Calculations on an In atom (bonded to 4 O; to 5 O without the defect; 2.45 Å from the defect) at an O vacancy (charge 0; the missing O was bonded to 2 In and 1 Ga; nearest metals Ga at 1.6 Å, In at 1.8 Å, In at 2.4 Å, Ga at 3.4 Å and In at 3.6 Å) in reduced-density amorphous InGaZnO4 (ρ = 4.75 g cm⁻³) with LAK on r2SCAN geometries (remark: such values missed their lab check, which had only other elements; a learned potential made the glass) yield a quadrupole coupling C_Q of ¹¹⁵In of -202 MHz.

With r2SCAN meta-GGA, we obtain for an In atom (bonded to 5 O; 3.64 Å from the defect) at interstitial H (charge -1; as H on metal; nearest metals In at 1.8 Å, In at 1.9 Å, In at 3.2 Å, In at 3.3 Å and In at 3.4 Å) in am-In2O3 (remark: such values missed their lab check, which had only other elements; a learned potential made the glass; usually not the lowest form at this charge; includes a lasting rearrangement of the glass) a quadrupole coupling C_Q of ¹¹⁵In of -95 MHz and a field-gradient asymmetry η of 0.32.